Simulation summary

Within PBEsol, MgCdZn2S4 (space group Pm) is found to have a formation energy of -0.89 eV/atom.